DFT results

When Pd3BrCl5 (P-1) (gap: HSE06, wavelength: 2000, thickness: 500) is calculated with r2SCAN+rVV10 with independent particles and HSE06's gap, at 2000 nm, the RI at 2000 nm is 2.21 and the birefringence value (Δn) at λ = 2000 nm is 0.640.
We ran r2SCAN+rVV10 with independent particles and r2SCAN+rVV10's gap, at 2000 nm on rhombohedral CoAgS2 (R-3m) (gap: own, wavelength: 2000, thickness: 500) and found that its RI at 2000 nm is 3.79 and its birefringence value (Δn) at λ = 2000 nm is 0.044.